DFT results

## B20 CoSi(001), 4.4 Å film
PBEsol results
mean distance to the nearest neighbour: 2.274 Å
distance between the film's outermost nuclei: 2.847 Å
shortest distance between two atoms: 2.260 Å

## Ga2Al2SiO8 (space group Cm)
r²SCAN results
lattice constant a: 12.06 Å
lattice constant b: 2.901 Å
lattice constant c: 9.187 Å
β of the conventional cell: 125.9 °

## hcp Au(10-10) (space group P6_3/mmc), 5.0 Å film
PBE results
surface energy: 0.6 J/m2
expt.: Au (Fm-3m): mean surface energy 1.4 J/m² (solid-vapor)

## W4S3Se5 (space group P3m1)
PBE+rVV10L results
calculated widest gap near the Fermi level: 0.750 eV
calculated gap between filled and empty levels: 0.750 eV